First-principles data

At the r2SCAN meta-GGA level, the Nb-Pt-Ga compound Nb14PtGa in Cmmm shows an elastic stiffness constant C44 of 61.1 GPa, an elastic stiffness constant C55 of 35.4 GPa and an elastic stiffness constant C66 of 41.6 GPa.
At the r2SCAN meta-GGA level, the Sc-Co-Al compound Sc12Co6Al in Im-3 shows an elastic stiffness constant C11 of 128 GPa, an elastic stiffness constant C12 of 48.5 GPa and an elastic stiffness constant C44 of 42.0 GPa.
According to r2SCAN meta-GGA, Y3InAl in Cmcm has an elastic stiffness constant C11 of 101 GPa, an elastic stiffness constant C12 of 51.7 GPa, an elastic stiffness constant C13 of 15.8 GPa, an elastic stiffness constant C22 of 82.7 GPa, an elastic stiffness constant C23 of 51.7 GPa and an elastic stiffness constant C33 of 101 GPa.
At the r2SCAN meta-GGA level, the Fe-Pd-Pt compound Fe3Pd2Pt in Cmmm shows an elastic stiffness constant C44 of 99.2 GPa, an elastic stiffness constant C55 of 96.8 GPa and an elastic stiffness constant C66 of 128 GPa.